Q: What does r2SCAN+U, with HSE06's ε∞ give for GaMoO<sub>3</sub> in C2/c?
A: The highest vibration at Γ, with the longitudinal shift is 806 cm⁻¹.